DFT results

crystal; symmetry; method; calculated energy band gap [eV]
GeSiO4; No. 109; r2SCAN0; 6.38